formula & system & functional & remark & O 1s binding energy shift without final-state effects, relative to the O average in the defect-free film [eV] & initial-state chemical shift of the O 1s XPS binding energy from the same atom's defect-free value [eV] \\
\hline
InGaZnO4 (amorphous, quench rate = 270 K/ps) & O atom (neighbours Ga at 1.86 Å (which has 4 O), In at 2.08 Å (5 O), Zn at 2.24 Å (6 O), In at 2.30 Å (4 O); 3.53 Å from the defect) at an O vacancy holding one H (charge -1; as H on metal; the missing O was bonded to 2 In, 1 Ga and 1 Zn; nearest metals In at 1.9 Å, Ga at 1.9 Å, Zn at 2.0 Å, In at 2.7 Å and Ga at 3.6 Å) & r2SCAN & not checked against measurements; a learned potential made the glass; it may ionize in a larger cell; metals trap two of the electrons, and in HSE06 such forms are almost never as stable as charge +1; without the cell's charged background, about 0.2 eV higher per unit of positive charge; with the core hole its sign may differ & 0.20 & -0.44 \\
amorphous In-Ga-O with In:Ga = 1:2 & O atom (bonded to 2 In and 1 Ga; 1.96 Å from the defect) at an O vacancy (charge +2; the missing O was bonded to 1 In and 2 Ga; nearest metals Ga at 1.8 Å, Ga at 2.2 Å, In at 2.7 Å, Ga at 3.5 Å and Ga at 3.5 Å) & r2SCAN & not checked against measurements; a learned potential made the glass; includes a lasting rearrangement of the glass; without the cell's charged background, about 0.2 eV higher per unit of positive charge; with the core hole its sign may differ & -0.22 & 0.16 \\
amorphous In-Ga-Zn oxide (In:Ga:Zn = 1:3:2) & O atom (bonded to 2 Ga and 1 Zn; 2.79 Å from the defect) at an O vacancy holding two H (charge +2; as one H on metal and a hydroxyl; the missing O was bonded to 2 Ga and 1 Zn; nearest metals Ga at 1.9 Å, Ga at 2.0 Å, Zn at 2.9 Å, Ga at 3.3 Å and Ga at 3.3 Å) & r2SCAN & not checked against measurements; a learned potential made the glass; without the cell's charged background, about 0.2 eV higher per unit of positive charge; with the core hole its sign may differ & 0.43 & 0.37 \\
amorphous In-Ga-Zn oxide (In:Ga:Zn = 10:1:1) & O atom (bonded to 3 In; 3.57 Å from the defect) at an O vacancy (charge 0; the missing O was bonded to 2 In and 1 Ga; nearest metals Ga at 1.8 Å, In at 2.1 Å, In at 2.6 Å, In at 3.1 Å and In at 3.2 Å) & r2SCAN & not checked against measurements; a learned potential made the glass; it may ionize in a larger cell; with the core hole its sign may differ & 0.11 & 0.03 \\
amorphous phase of In-Ga-Zn-O with 2:1:1 cation stoichiometry & O atom (bonded to 1 In and 3 Zn; 3.39 Å from the defect) at interstitial H (charge +1; as a hydroxyl; nearest metals Ga at 2.5 Å, Zn at 2.6 Å, In at 2.7 Å, Zn at 2.8 Å and In at 3.0 Å) & r2SCAN & not checked against measurements; a learned potential made the glass; includes a lasting rearrangement of the glass; without the cell's charged background, about 0.2 eV higher per unit of positive charge; with the core hole its sign may differ & 0.25 & 0.16 \\
In2O3 (amorphous) & O atom (bonded to 4 In; 2.71 Å from the defect) at an O vacancy holding one H (charge +1; as H on metal; the missing O was bonded to 4 In; nearest metals In at 2.0 Å, In at 2.1 Å, In at 2.4 Å, In at 2.4 Å and In at 3.7 Å) & r2SCAN & not checked against measurements; a learned potential made the glass; without the cell's charged background, about 0.2 eV higher per unit of positive charge; with the core hole its sign may differ & 0.06 & 0.16 \\
amorphous In-Ga-O with In:Ga = 1:1 & O atom (bonded to 1 In and 3 Ga; 3.07 Å from the defect) at an O vacancy holding one H (charge +1; as H on metal; the missing O was bonded to 3 In and 1 Ga; nearest metals Ga at 1.8 Å, In at 2.3 Å, In at 2.4 Å, Ga at 3.2 Å and In at 3.3 Å) & r2SCAN & not checked against measurements; a learned potential made the glass; without the cell's charged background, about 0.2 eV higher per unit of positive charge; with the core hole its sign may differ & 0.46 & -0.12 \\
amorphous In-Ga-Zn oxide (In:Ga:Zn = 4:2:3) & O atom (bonded to 2 In and 2 Ga; to 2 In and 1 Ga without the defect; 3.24 Å from the defect) at an O vacancy holding one H (charge -1; as H on metal; the missing O was bonded to 2 In and 1 Ga; nearest metals In at 1.9 Å, In at 2.1 Å, Ga at 2.9 Å, In at 3.1 Å and Ga at 3.2 Å) & r2SCAN & not checked against measurements; a learned potential made the glass; it may ionize in a larger cell; metals trap two of the electrons, and in HSE06 such forms are almost never as stable as charge +1; includes a lasting rearrangement of the glass; without the cell's charged background, about 0.2 eV higher per unit of positive charge; with the core hole its sign may differ & 0.34 & 0.04 \\
amorphous phase of In-Ga-Zn-O with 5:1:3 cation stoichiometry & O atom (bonded to 1 In, 1 Ga and 2 Zn; 3.58 Å from the defect) at an O vacancy (charge 0; the missing O was bonded to 1 Ga and 2 Zn; nearest metals Ga at 1.6 Å, Zn at 1.7 Å, Zn at 1.8 Å, In at 3.0 Å and Ga at 3.4 Å) & r2SCAN & not checked against measurements; a learned potential made the glass; with the core hole its sign may differ & 0.39 & -0.02 \\
amorphous phase of In-Ga-Zn-O with 1:1:2 cation stoichiometry & O atom (bonded to 3 In and 1 Zn; 2.87 Å from the defect) at an O vacancy holding one H (charge -1; as H on metal; the missing O was bonded to 3 In and 1 Zn; nearest metals Zn at 1.9 Å, In at 2.2 Å, In at 2.6 Å, In at 3.1 Å and Zn at 3.7 Å) & r2SCAN & not checked against measurements; a learned potential made the glass; metals trap two of the electrons, and in HSE06 such forms are almost never as stable as charge +1; includes a lasting rearrangement of the glass; without the cell's charged background, about 0.2 eV higher per unit of positive charge; with the core hole its sign may differ & 0.56 & 0.23 \\
amorphous Ga-Zn oxide (Ga:Zn = 1:5) & O atom (bonded to 1 Ga and 3 Zn; 3.60 Å from the defect) at interstitial H (charge -1; as a hydroxyl; nearest metals Zn at 2.5 Å, Zn at 2.5 Å, Zn at 2.6 Å, Zn at 2.6 Å and Zn at 3.1 Å) & r2SCAN & not checked against measurements; a learned potential made the glass; metals trap two of the electrons, and in HSE06 such forms are almost never as stable as charge +1; includes a lasting rearrangement of the glass; without the cell's charged background, about 0.2 eV higher per unit of positive charge; with the core hole its sign may differ & 0.66 & 0.26 \\